At the r2SCAN level, barium hafnium zirconium nitride (Ba<sub>2</sub>HfZrN<sub>4</sub>) (I-4, #82) shows a density of 6.46 g/cm3, an energy above the convex hull of competing phases of 76 meV/atom and a cohesion energy of 5.89 eV/atom.
At the r2SCAN+rVV10 level, bismuth magnesium aluminum telluride (BiMg<sub>3</sub>Al<sub>5</sub>Te<sub>9</sub>) (P1, #1) shows a density of 4.49 g/cm3, an energy above the convex hull of competing phases of 8 meV/atom and a cohesion energy of 3.38 eV/atom.
According to r2SCAN, lutetium bismuth magnesium oxide (LuBiMg<sub>2</sub>O<sub>6</sub>) (P-1, #2) has a density of 6.87 g/cm3, an energy above the convex hull of competing phases of 51 meV/atom and a cohesion energy of 5.15 eV/atom.
At the r2SCAN level, calcium palladium oxide (CaPd<sub>3</sub>O<sub>4</sub>) (Pm-3n, #223) shows a density of 7.35 g/cm3, an energy above the convex hull of competing phases of -103 meV/atom, a cohesion energy of 4.56 eV/atom and a D(E<sub>F</sub>) of 0.13 per eV per atom.
At the r2SCAN level, As1 B1 W1 (Cmcm, #63) shows a density of 10.66 g/cm3, a cohesion energy of 5.68 eV/atom and a D(E<sub>F</sub>) of 0.307 per eV per atom.
According to r2SCAN+rVV10, Mg7 Sc14 Se4 Te28 Zr2 (Cmm2, #35) has a density of 4.80 g/cm3, an energy above the convex hull of competing phases of 35 meV/atom and a cohesion energy of 4.30 eV/atom.
According to r2SCAN, molybdenum cobalt silicide (Mo<sub>2</sub>Co<sub>3</sub>Si) (P6<sub>3</sub>/mmc, #194) has a density of 9.23 g/cm3, an energy above the convex hull of competing phases of 28 meV/atom, a cohesion energy of 5.20 eV/atom and a D(E<sub>F</sub>) of 1.00 per eV per atom.
According to PBEsol, La<sub>4</sub>FeIr<sub>5</sub> intermetallic (C2/m, #12) has a density of 12.46 g/cm3, an energy above the convex hull of competing phases of 57 meV/atom and a D(E<sub>F</sub>) of 0.70 per eV per atom.